When KHg(CO3)F in P-6 (wavelength: 1064) is calculated with crystal optics for second-harmonic generation (r2SCAN's bands, shifted to HSE06's gap), the Poynting-vector walk-off ρ (optimal PM direction, λ = 1064 nm) is 3.7 °, the double refraction for 1064 nm light is 0.107 and the shortest wavelength generated by phase-matched frequency doubling is 402 nm.
We ran crystal optics for second-harmonic generation (r2SCAN's bands, shifted to HSE06's gap) on CaPbTi2O6 in R3 (wavelength: 1064) and found that its Poynting-vector walk-off ρ (optimal PM direction, λ = 1064 nm) is 2.2 °, its double refraction for 1064 nm light is 0.109 and its shortest wavelength generated by phase-matched frequency doubling is 484 nm.
When PbBeF4 in I-42m (wavelength: 1064) is calculated with crystal optics for second-harmonic generation (r2SCAN+rVV10's bands, shifted to HSE06's gap), the Poynting-vector walk-off ρ (optimal PM direction, λ = 1064 nm) is 1.6 °, the double refraction for 1064 nm light is 0.046 and the shortest wavelength generated by phase-matched frequency doubling is 349 nm.
We ran crystal optics for second-harmonic generation (r2SCAN's bands, shifted to HSE06's gap) on BaH(BH4) in P6_3mc (wavelength: 1064) and found that its Poynting-vector walk-off ρ (optimal PM direction, λ = 1064 nm) is 3.1 °, its double refraction for 1064 nm light is 0.092 and its shortest wavelength generated by phase-matched frequency doubling is 387 nm.
When Li2TaVO6 in R3 (wavelength: 1064) is calculated with crystal optics for second-harmonic generation (r2SCAN's bands, shifted to HSE06's gap), the Poynting-vector walk-off ρ (optimal PM direction, λ = 1064 nm) is 2.5 °, the double refraction for 1064 nm light is 0.109 and the shortest wavelength generated by phase-matched frequency doubling is 479 nm.
We ran crystal optics for second-harmonic generation (r2SCAN's bands, shifted to HSE06's gap) on Tl2V4O10(TeO3) in P1 (wavelength: 1064) and found that its Poynting-vector walk-off ρ (optimal PM direction, λ = 1064 nm) is 11.5 °, its double refraction for 1064 nm light is 0.347 and its shortest wavelength generated by phase-matched frequency doubling is 467 nm.
We ran crystal optics for second-harmonic generation (r2SCAN's bands, shifted to HSE06's gap) on Li2WO3(TeO3) in R3 (wavelength: 1064) and found that its Poynting-vector walk-off ρ (optimal PM direction, λ = 1064 nm) is 3.7 °, its double refraction for 1064 nm light is 0.110 and its shortest wavelength generated by phase-matched frequency doubling is 360 nm.
When Ca6La6O3(BO3)8 in P-62m (wavelength: 1064) is calculated with crystal optics for second-harmonic generation (r2SCAN's bands, shifted to HSE06's gap), the Poynting-vector walk-off ρ (optimal PM direction, λ = 1064 nm) is 2.0 °, the double refraction for 1064 nm light is 0.062 and the shortest wavelength generated by phase-matched frequency doubling is 308 nm.
We ran crystal optics for second-harmonic generation (r2SCAN's bands, shifted to HSE06's gap) on Pb(IO3)F in Pm (wavelength: 1064) and found that its Poynting-vector walk-off ρ (optimal PM direction, λ = 1064 nm) is 6.9 °, its double refraction for 1064 nm light is 0.216 and its shortest wavelength generated by phase-matched frequency doubling is 264 nm.
We ran crystal optics for second-harmonic generation (r2SCAN+rVV10's bands, shifted to HSE06's gap) on Sn2(PO4)(OH) in P1 (wavelength: 1064) and found that its Poynting-vector walk-off ρ (optimal PM direction, λ = 1064 nm) is 6.0 °, its double refraction for 1064 nm light is 0.242 and its shortest wavelength generated by phase-matched frequency doubling is 412 nm.
When ZnV2TeO8 in P-4 (wavelength: 1064) is calculated with crystal optics for second-harmonic generation (r2SCAN's bands, shifted to HSE06's gap), the Poynting-vector walk-off ρ (optimal PM direction, λ = 1064 nm) is 3.9 °, the double refraction for 1064 nm light is 0.125 and the shortest wavelength generated by phase-matched frequency doubling is 337 nm.